First-principles data

Hf3Tl2B4 (P-6m2, No. 187) was studied in r2SCAN meta-GGA, where its mean specific surface energy of the Wulff polyhedron equals 0.88 J m-2, its proportion of the equilibrium particle surface occupied by the dominant facet type equals 69 %, its flatness of the Wulff construction equals 4.08, its elongation of the Wulff shape equals 1, its ECS sphericity equals 0.66 and its energy of formation of a 5 nm nanocrystal equals -0.517 eV atom⁻¹. Within r2SCAN+rVV10, BaMgIr (P4/nmm) (remark: with most of the surface rearranged) is found to have a mean specific surface energy of the Wulff polyhedron of 0.63 J m-2, a proportion of the equilibrium particle surface occupied by the dominant facet type of 53 %, a flatness of the Wulff construction of 1.8, an elongation of the Wulff shape of 1, an ECS sphericity of 0.84 and an energy of formation of a 5 nm nanocrystal of -0.085 eV atom⁻¹. Within r2SCAN+rVV10, Na2Ba4C12H7 (P-3m1) is found to have a mean specific surface energy of the Wulff polyhedron of 0.68 J m-2, a proportion of the equilibrium particle surface occupied by the dominant facet type of 69 %, a flatness of the Wulff construction of 4.34, an elongation of the Wulff shape of 1, an ECS sphericity of 0.66 and an energy of formation of a 5 nm nanocrystal of -0.198 eV atom⁻¹. CsLa18O27 (C2/m, No. 12) was studied in r2SCAN meta-GGA, where its mean specific surface energy of the Wulff polyhedron equals 0.22 J m-2, its proportion of the equilibrium particle surface occupied by the dominant facet type equals 81 %, its flatness of the Wulff construction equals 7.86, its elongation of the Wulff shape equals 1.03 and its ECS sphericity equals 0.48. Within r2SCAN meta-GGA, GdBi3O6 (C2/c, No. 15) is found to have a mean specific surface energy of the Wulff polyhedron of 0.30 J m-2, a proportion of the equilibrium particle surface occupied by the dominant facet type of 65 %, a flatness of the Wulff construction of 1.04, an elongation of the Wulff shape of 2.87, an ECS sphericity of 0.79 and an energy of formation of a 5 nm nanocrystal of -1.842 eV atom⁻¹. Y3Si2As (Pmmn, No. 59) was studied in r2SCAN meta-GGA, where its mean specific surface energy of the Wulff polyhedron equals 0.93 J m-2, its flatness of the Wulff construction equals 1.1, its elongation of the Wulff shape equals 1.09, its ECS sphericity equals 0.85 and its energy of formation of a 5 nm nanocrystal equals -0.991 eV atom⁻¹. Within r2SCAN+rVV10, Th11O12Te10 (I4/mmm, No. 139) is found to have a mean specific surface energy of the Wulff polyhedron of 0.55 J m-2, a proportion of the equilibrium particle surface occupied by the dominant facet type of 69 %, a flatness of the Wulff construction of 4.22, an elongation of the Wulff shape of 1, an ECS sphericity of 0.65 and an energy of formation of a 5 nm nanocrystal of -2.914 eV atom⁻¹. Hg2Zr8N7 (P-3m1) was studied in r2SCAN meta-GGA, where its mean specific surface energy of the Wulff polyhedron equals 1.35 J m-2, its proportion of the equilibrium particle surface occupied by the dominant facet type equals 54 %, its flatness of the Wulff construction equals 1.82, its elongation of the Wulff shape equals 1 and its energy of formation of a 5 nm nanocrystal equals -1.457 eV atom⁻¹. spinel MgIn2S4 was studied in r2SCAN+rVV10, where its mean specific surface energy of the Wulff polyhedron equals 0.71 J m-2, its proportion of the equilibrium particle surface occupied by the dominant facet type equals 49 %, its flatness of the Wulff construction equals 1, its elongation of the Wulff shape equals 1, its ECS sphericity equals 0.97 and its energy of formation of a 5 nm nanocrystal equals -0.932 eV atom⁻¹. SrTi4Zn (P-3m1, No. 164) was studied in r2SCAN+rVV10, where its mean specific surface energy of the Wulff polyhedron equals 0.75 J m-2, its proportion of the equilibrium particle surface occupied by the dominant facet type equals 63 %, its flatness of the Wulff construction equals 3.2, its elongation of the Wulff shape equals 1, its ECS sphericity equals 0.73 and its energy of formation of a 5 nm nanocrystal equals 0.153 eV atom⁻¹. LiSr2Co8Al6Si2 (P4/mmm) was studied in r2SCAN meta-GGA, where its mean specific surface energy of the Wulff polyhedron equals 0.79 J m-2, its proportion of the equilibrium particle surface occupied by the dominant facet type equals 67 %, its flatness of the Wulff construction equals 4.4, its elongation of the Wulff shape equals 1 and its energy of formation of a 5 nm nanocrystal equals -0.302 eV atom⁻¹. Lu2Se3 (P-1, No. 2) was studied in r2SCAN meta-GGA (remark: with most of the surface rearranged), where its mean specific surface energy of the Wulff polyhedron equals 0.27 J m-2, its proportion of the equilibrium particle surface occupied by the dominant facet type equals 66 %, its flatness of the Wulff construction equals 3.63, its elongation of the Wulff shape equals 1.27, its ECS sphericity equals 0.64 and its energy of formation of a 5 nm nanocrystal equals -1.974 eV atom⁻¹.